Simulation summary

With GFN1-xTB (tight binding), we obtain for Ru in Fmm2 an energy relative to the hcp structure of 53.96 meV/atom.